Computed values

formula & case & functional & remark & ν̃_harm [cm-1] \\
\hline
amorphous SiO2 surface model (OH coverage = 4.1 nm⁻²) & band of the twist of CH2 bonded to C and N (mixed with the wag of CH2 bonded to C and N; the higher in wavenumber of 2 such; one mode per cell) at the reacting site before the step (O)2Hf(NEtMe)2* + H2O → (O)2Hf(NEtMe)(OH)* + HNEtMe (earlier: Hf(NEtMe)4 binds at O-H and loses NEtMe as HNEtMe, then the grafted group loses NEtMe as HNEtMe to another O-H), simulation cell of 1.5 nm² & r2SCAN+rVV10 & such values missed their lab check in r2SCAN+rVV10; one small patch, and a learned potential made the glass & 1347 \\